{"compound": "CsAgH2I4", "space_group": "I222", "method": "r²SCAN+SOC", "Eg (r2SCAN+SOC) [eV]": 3.29}
{"compound": "bromine monochloride", "space_group": "Cmcm, #63", "method": "r²SCAN+SOC", "Eg (r2SCAN+SOC) [eV]": 1.96}
{"compound": "Tl2Sc2SnSe6", "space_group": "C2/m, #12", "method": "r²SCAN+SOC", "Eg (r2SCAN+SOC) [eV]": 0.24}
{"compound": "RbAuTe", "space_group": "Pmma, #51", "method": "r²SCAN+SOC", "Eg (r2SCAN+SOC) [eV]": 1.08}